Simulation summary

With HSE06 hybrid DFT, we obtain for the (10-10) Zn6Se5Te surface in P31m, no. 157 (6.0 Å film) a mean distance to the nearest neighbour of 2.420 Å, a distance between the film's outermost nuclei of 4.350 Å and a shortest distance between two atoms of 2.373 Å. Calculations on the (11-20) surface of MgBe2P2 in P-3m1 (12.7 Å film) with HSE06 hybrid DFT yield a mean distance to the nearest neighbour of 2.252 Å, a distance between the film's outermost nuclei of 11.10 Å and a shortest distance between two atoms of 2.107 Å. With r2SCAN meta-GGA, we obtain for the (101) surface of rhodium palladium silicide Rh2PdSi2 in P4/mbm, no. 127 (10.3 Å film) a mean distance to the nearest neighbour of 2.402 Å, a distance between the film's outermost nuclei of 9.463 Å and a shortest distance between two atoms of 2.294 Å. With r2SCAN meta-GGA, we obtain for the (010) surface of Hf-Co-Au compound Hf2CoAu in P2_1/m, no. 11 (8.3 Å film) a mean distance to the nearest neighbour of 2.544 Å, a distance between the film's outermost nuclei of 6.394 Å and a shortest distance between two atoms of 2.465 Å. With HSE06 hybrid DFT, we obtain for the (100) surface of Ca2CdAsSb in Cmc21 (8.8 Å film) a mean distance to the nearest neighbour of 2.803 Å, a distance between the film's outermost nuclei of 7.178 Å and a shortest distance between two atoms of 2.679 Å. With DFT (PBEsol), we obtain for a (11-20) film of hafnium nitride HfN (about 8 Å thick, with Zr for the outermost Hf) a mean distance to the nearest neighbour of 2.146 Å, a height between the outermost atoms of 6.194 Å and a distance from a replaced site to the nearest atom of the rest of the film of 2.086 Å. Calculations on the (110) surface of gadolinium rhodium silicide GdRhSi in Pnma, no. 62 (3.7 Å film) with DFT (PBEsol) yield a mean distance to the nearest neighbour of 2.460 Å, a distance between the film's outermost nuclei of 2.712 Å and a shortest distance between two atoms of 2.275 Å. With r2SCAN meta-GGA, we obtain for the (100) surface of PbSn2Te3 in Immm (6.7 Å film) a mean distance to the nearest neighbour of 3.119 Å, a distance between the film's outermost nuclei of 4.428 Å and a shortest distance between two atoms of 3.087 Å. Calculations on the (101) surface of La-Sc-Zn compound LaSc5Zn4 in P4/mmm, no. 123 (9.8 Å film) with r2SCAN meta-GGA yield a mean distance to the nearest neighbour of 2.876 Å, a distance between the film's outermost nuclei of 8.945 Å and a shortest distance between two atoms of 2.747 Å. With HSE06 hybrid DFT, we obtain for the (110) NaCl-type RaO surface (22.1 Å film) a mean distance to the nearest neighbour of 2.710 Å, a distance between the film's outermost nuclei of 20.15 Å and a shortest distance between two atoms of 2.578 Å. With r2SCAN meta-GGA, we obtain for the (001) surface of WRh2 in I41/amd (11.5 Å film) a mean distance to the nearest neighbour of 2.619 Å, a distance between the film's outermost nuclei of 9.555 Å and a shortest distance between two atoms of 2.564 Å. With r2SCAN meta-GGA, we obtain for the zirconium titanium iron hydride ZrTi3Fe4H4 in Fmm2, no. 42 a mean distance to the nearest neighbour of 1.882 Å, a lattice constant a of 5.901 Å, a lattice constant b of 8.583 Å, a lattice constant c of 9.238 Å, a mean distance from Ti to its 4 nearest neighbours of 2.157 Å and a mean distance from Zr to its 4 nearest neighbours of 2.210 Å. With HSE06 hybrid DFT, we obtain for the (100) Zn3Se2Te surface in I-4m2, no. 119 (6.1 Å film) a mean distance to the nearest neighbour of 2.459 Å, a distance between the film's outermost nuclei of 4.669 Å and a shortest distance between two atoms of 2.418 Å. Calculations on the (101) surface of Ta-V-W compound TaV2W3 in P4/mmm, no. 123 (11.8 Å film) with r2SCAN meta-GGA yield a mean distance to the nearest neighbour of 2.605 Å, a distance between the film's outermost nuclei of 10.41 Å and a shortest distance between two atoms of 2.493 Å. With r2SCAN meta-GGA, we obtain for the (100) surface of Ti-Fe-Co compound TiFe2Co5 in I4/mmm, no. 139 (3.9 Å film) (remark: doubtful) a mean distance to the nearest neighbour of 2.374 Å, a distance between the film's outermost nuclei of 2.677 Å and a shortest distance between two atoms of 2.338 Å. With DFT (PBEsol), we obtain for the (100) surface of Sr2RuCuO6 in I4/m (10.5 Å film) a mean distance to the nearest neighbour of 1.982 Å, a distance between the film's outermost nuclei of 9.934 Å and a shortest distance between two atoms of 1.763 Å. With r2SCAN meta-GGA, we obtain for the (11-20) surface of Co-Au-Ag-In compound CoAu2AgIn in P3m1, no. 156 (6.5 Å film) a mean distance to the nearest neighbour of 2.659 Å, a distance between the film's outermost nuclei of 4.975 Å and a shortest distance between two atoms of 2.537 Å. Calculations on the (11-20) surface of hafnium vanadium aluminum carbide Hf3VAl2C2 in P3m1, no. 156 (4.7 Å film) with r2SCAN meta-GGA yield a mean distance to the nearest neighbour of 2.251 Å, a distance between the film's outermost nuclei of 3.248 Å and a shortest distance between two atoms of 1.950 Å. With HSE06 hybrid DFT, we obtain for the (001) surface of indium tin oxide In2SnO5 in Cmcm, no. 63 (5.2 Å film) a mean distance to the nearest neighbour of 2.017 Å, a distance between the film's outermost nuclei of 3.243 Å and a shortest distance between two atoms of 1.965 Å. Calculations on the (010) surface of Ag2HgSiSe3Te in Cm (12.5 Å film) with HSE06 hybrid DFT yield a mean distance to the nearest neighbour of 2.441 Å, a distance between the film's outermost nuclei of 12.26 Å and a shortest distance between two atoms of 2.208 Å. With DFT (PBEsol), we obtain for the (010) surface of IrIn3 in Pnma (8.3 Å film) a mean distance to the nearest neighbour of 2.713 Å, a distance between the film's outermost nuclei of 7.065 Å and a shortest distance between two atoms of 2.678 Å. Calculations on the (010) surface of Sr3In4Ge2 in C2/m (9.2 Å film) with r2SCAN meta-GGA yield a mean distance to the nearest neighbour of 2.914 Å, a distance between the film's outermost nuclei of 7.507 Å and a shortest distance between two atoms of 2.671 Å. With HSE06 hybrid DFT, we obtain for the (100) surface of UO3 in P212121 (10.4 Å film) a mean distance to the nearest neighbour of 1.879 Å, a distance between the film's outermost nuclei of 10.25 Å and a shortest distance between two atoms of 1.749 Å. Calculations on the (100) surface of calcium magnesium antimonide CaMgSb in I4/mmm, no. 139 (8.8 Å film) with r2SCAN meta-GGA yield a mean distance to the nearest neighbour of 3.032 Å, a distance between the film's outermost nuclei of 6.891 Å and a shortest distance between two atoms of 2.924 Å. With r2SCAN meta-GGA, we obtain for the (10-10) surface of WCo in R-3m (5.4 Å film) a mean distance to the nearest neighbour of 2.547 Å, a distance between the film's outermost nuclei of 4.327 Å and a shortest distance between two atoms of 2.519 Å. Calculations on the (101) surface of titanium gallium antimonide Ti5GaSb2 in I4/mcm, no. 140 (4.6 Å film) with r2SCAN meta-GGA yield a mean distance to the nearest neighbour of 2.669 Å, a distance between the film's outermost nuclei of 3.463 Å and a shortest distance between two atoms of 2.574 Å. Calculations on a sheet of In2Sb2S3Te3 in Pm (1 layer) with r²SCAN+D3(BJ) yield a mean distance to the nearest neighbour of 2.718 Å, a height between the outermost atoms of 7.137 Å, a lattice constant a of 4.023 Å and a lattice constant b of 6.991 Å. With r2SCAN meta-GGA, we obtain for the (010) surface of La-Ir-Ga compound La5IrGa2 in Pbam, no. 55 (18.1 Å film) a mean distance to the nearest neighbour of 2.961 Å, a distance between the film's outermost nuclei of 17.02 Å and a shortest distance between two atoms of 2.686 Å. With HSE06 hybrid DFT, we obtain for the (11-20) surface of mercury tin selenide HgSnSe in P3m1, no. 156 (10.3 Å film) a mean distance to the nearest neighbour of 2.823 Å, a distance between the film's outermost nuclei of 9.098 Å and a shortest distance between two atoms of 2.692 Å. With r2SCAN meta-GGA, we obtain for the (010) surface of Ru-Rh-Pt compound RuRh2Pt6 in C2/m, no. 12 (5.8 Å film) a mean distance to the nearest neighbour of 2.682 Å, a distance between the film's outermost nuclei of 3.802 Å and a shortest distance between two atoms of 2.656 Å. With HSE06 hybrid DFT, we obtain for the (10-10) surface of IrAlF6 in R-3 (4.3 Å film) a mean distance to the nearest neighbour of 1.801 Å, a distance between the film's outermost nuclei of 5.409 Å and a shortest distance between two atoms of 1.646 Å. Calculations on the (101) surface of Rh5Cu in P4/mmm (5.2 Å film) with r2SCAN meta-GGA yield a mean distance to the nearest neighbour of 2.547 Å, a distance between the film's outermost nuclei of 4.162 Å and a shortest distance between two atoms of 2.517 Å.